formula; space group; case; method; calculated smallest direct gap [eV]
TlCu2InCl6; R-3; -2.25% uniaxial strain along [11-20]; evGW0@PBEsol; 3.275
Be3Hg3SeTe5; #156; +1% strain applied along the [0001] axis; MN12-SX; 0.308
PbMoO4; #141; -; LDA (VWN); 3.039
Ca2GaSe4; #14; -; DFT-r2SCAN; 1.685
Zr2Pt3S5Se5; #156; -; HSE06+D3; 1.394
C2H3AuClN; #11; -; rev-vdW-DF2; 3.535
ordered CdSn0.5Ge0.5PSb; #5; in the Cd2SnGeP2As2 lattice; DFT-HSE06; 0.822
ordered Cd0.25Mg0.75S0.625Te0.375; #156; +0.5% biaxial strain parallel to (0001); B3LYP; 1.772
Ag4SiGeS6; P1; -; DFT-PBEsol; 0.705
ZrTe2O6; P-3m1; -; evGW@r2SCAN; 6.093
Ba3ZrTi2O9; Pmm2; +2% biaxial strain in the (010) plane; DFT-HSE06; 4.069
ordered In0.75Ga0.25Se; #160; -; evGW0@PBEsol; 1.152